First-principles data

| Compound | Space group | System | Theory | Remark | Result |
|---|---|---|---|---|---|
| ZnInAsTe | R3m | - | r²SCAN+rVV10 | - | modulus of rigidity 26 GPa; E-modulus 67 GPa |
| BiCu3S4 | Pmn21 | - | HSE06 | - | calculated bandgap 0.00 eV |
| HCl | Cmc21 | - | the RPA on formation and cohesion (on r²SCAN's orbitals) | - | cohesive energy in the random-phase approximation 2.30 eV/atom; formation energy in the random phase approximation -0.56 eV/atom |
| C2H6TeI2 | C2/c | - | r2SCAN | - | heat of formation -0.16 eV/atom |
| RbLiCdO2 | C2/m | - | r2SCAN | - | heat of formation -1.47 eV/atom |
| MnNi4Ga3 | P4/mmm | - | r2SCAN | not an altermagnet | spin polarisation of the current along its most favourable direction 0.00 %; largest altermagnetic band splitting 0.00 eV; average altermagnetic spin splitting 0.000 eV |
| CrOF | Pmmn | - | derived from the RPA on the spins' coupling (on r²SCAN+U's orbitals) | too small to rank the orders | RPA stabilization energy of the lowest antiferro- or ferrimagnetic order over FM 0.9 meV per magnetic atom |
| Bi3SbS6 | P21/m | - | HSE06 | - | cell volume per atom 26.0 Å^3/atom |
| Cr(BF4)F | C2/c | - | r²SCAN+U | - | bulk modulus B_0 13 GPa |
| Y6Ni2Rh | Immm | - | r2SCAN | - | heat of formation -0.36 eV/atom |
| TiZn2Sn | P4/mmm | - | G0W0@HSE06 with spin-orbit coupling | - | G0W0 class margin 1.84 eV |
| Fe2Ni7 | P-31m | - | r²SCAN with spin-orbit coupling in second variation | - | μ_orb of the most magnetic atom (r2SCAN) 0.050 μ_B |
| Be2Si2As3P | C2 | - | r2SCAN | - | heat of formation -0.33 eV/atom |
| Ti2Ge | P-62m | (10-11) surface | r2SCAN | - | specific surface energy 2.15 J/m² |
| Mn5B3 | I4/mcm | (001) surface | r2SCAN | - | work function 4.60 eV |
| RbNaS | P4/nmm | - | diffusion Monte Carlo on cohesion (with LDA's fixed nodes) | - | DMC cohesive energy 2.92 eV/atom |